{"formula": "monoclinic Fe₆Co₄PdNi", "sg": "P2/m, no. 10", "case": "neutral point defect V_Co (site 2 of 2), pure-element reservoirs, 24-atom supercell", "xc": "r²SCAN", "remark": "doubtful: it includes the strain energy of another functional's geometry", "defect formation energy [eV]": 1.65}
{"formula": "tetragonal TiAg₂Al₉", "sg": "P4/mmm, no. 123", "xc": "HSE06", "N(E) within ~0.4 eV of E_F [states/eV per atom]": 0.339}
{"formula": "monoclinic Fe₆CoPtNi₄", "sg": "Cm, no. 8", "case": "neutral point defect V_Fe (site 3 of 6), 36-site supercell", "xc": "r²SCAN", "N(E) within ~0.4 eV of E_F [states/eV per atom]": 0.698, "degree of spin polarisation around E_F [%]": -61.15, "cell spin magnetic moment [Bohr magnetons]": 64.35, "largest on-site spin moment [Bohr magnetons]": 3.146}
{"formula": "rhombohedral BaReF₆", "sg": "R3̄m, no. 166", "case": "(112̄0) surface plane, thickness t = 7.5 Å", "xc": "r2SCAN+rVV10", "largest on-site spin moment [Bohr magnetons]": 1.725}
{"formula": "Ti3Nb2Al2", "sg": "R-3m", "case": "(10-11) surface, 7.6 Å film", "xc": "r2SCAN+rVV10", "WF [eV]": 3.67}
{"formula": "rhombohedral silver indium diselenide", "sg": "R3m, no. 160", "case": "(112̄0) surface plane, thickness t = 8.6 Å", "xc": "HSE03", "remark": "doubtful: this k-mesh is coarse for a metal", "EA [eV]": 4.59}
{"formula": "rhombohedral Ba₂PtNi", "sg": "R3m, no. 160", "xc": "r²SCAN", "remark": "doubtful: it includes the strain energy of another functional's geometry", "formation energy per atom [eV atom⁻¹]": -0.46}
{"formula": "RhPd8", "sg": "I4/mmm", "case": "(100) surface, 8.2 Å film", "xc": "HSE06", "N(E) within ~0.2 eV of E_F [states/eV per atom]": 1.179}
{"formula": "monoclinic CaScAuTe₃", "sg": "P2₁/m, no. 11", "xc": "HSE06", "calculated largest gap near E_F [eV]": 0.668, "calculated electronic gap between occupied and empty levels [eV]": 0.668}
{"formula": "cubic TiPtCu₄", "sg": "F4̄3m, no. 216", "case": "point defect Ta_Ti, on 1 of 4 sublattice sites", "xc": "PBEsol", "energy of substitution [eV]": 0.52}
{"formula": "NiAu8", "sg": "I4/mmm", "case": "(001) surface, 8.0 Å film", "xc": "mBEEF", "calculated energy gap [eV]": 0.00}
{"formula": "tetragonal MnGaGe", "sg": "P4/nmm, no. 129", "case": "point defect Ni_Ge, on 1 of 8 sublattice sites", "xc": "PBEsol+DMFT", "largest long-lived d-shell local moment in the paramagnetic state [Bohr magnetons]": 2.109, "maximum instantaneous local moment of a d shell [Bohr magnetons]": 2.685}
{"formula": "orthorhombic ordered LaAs₀.₈Sb₀.₂", "sg": "Immm, no. 71", "case": "point defect Te_As (site 1 of 2), on 1 of 12 sublattice sites", "xc": "r²SCAN", "energy of substitution [eV]": -0.66}
{"formula": "rhombohedral CaPdCuZn", "sg": "R3m, no. 160", "case": "(112̄0) surface plane, thickness t = 8.5 Å", "xc": "HSE06", "remark": "doubtful: it includes the strain energy of another functional's geometry", "surface energy σ [J/m2]": 0.98}
{"formula": "monoclinic Sr₂UCu₂S₅", "sg": "C2/m, no. 12", "xc": "HSEsol", "calculated energy gap [eV]": 1.45}
{"formula": "tetragonal TaWMo₅", "sg": "I4mm, no. 107", "case": "neutral point defect V_Mo (site 4 of 5), 35-site supercell", "xc": "r2SCAN+SOC", "N(E) within ~0.4 eV of E_F [states/eV per atom]": 0.553}
{"formula": "orthorhombic EuFeO₃", "sg": "Pnma, no. 62", "xc": "HSE06", "remark": "not the ground state", "magnetic moment [μ_B/atom]": 2.20, "expt.": "saturation moment per atom = 0.008 μB (orthoferrite, in a saturating field, weak ferromagnetic moment of canted antiferromagnet)"}
{"formula": "monoclinic KEuPdO₃", "sg": "C2/m, no. 12", "case": "(100) surface plane, thickness t = 12.6 Å", "xc": "PBEsol", "magnetic moment [μ_B/atom]": 1.00}
{"formula": "monoclinic RbLiZnO₂", "sg": "C2/m, no. 12", "xc": "HSE06", "lattice parameter a [Å]": 10.87, "unit-cell edge length b [Å]": 3.389, "c [Å]": 8.454, "mass per unit volume [g cm⁻³]": 4.569, "average distance from each atom to its closest neighbor [Å]": 2.150, "conventional unit cell angle β [degrees]": 117.7}
{"formula": "TiIrCoAl", "sg": "F-43m", "case": "Ni substituting for Ir, 1 in 8", "xc": "AM05", "remark": "doubtful: it includes the strain energy of another functional's geometry", "energy of substitution [eV]": 0.87}
{"formula": "hexagonal trinickel silicide", "sg": "P6₃/mmc, no. 194", "case": "point defect Pt_Ni, on 1 of 18 sublattice sites", "xc": "r²SCAN", "energy of substitution [eV]": 0.19}
{"formula": "Hf2STe3", "sg": "Pm", "case": "P substituting for Te (site 2 of 3), 1 in 12", "xc": "HSE03", "N(E) within ~0.4 eV of E_F [states/eV per atom]": 0.178}
{"formula": "Fe₂Pt", "case": "(001) film, ca. 11 Å thick", "xc": "PBEsol+DMFT", "largest long-lived d-shell local moment in the paramagnetic state [Bohr magnetons]": 2.624, "maximum instantaneous local moment of a d shell [Bohr magnetons]": 2.837}
{"formula": "orthorhombic Cs₂AgAuCl₄F₂", "sg": "Fmmm, no. 69", "xc": "OFR2", "orientationally averaged effective hole mass (harmonic average) [m0]": 0.754}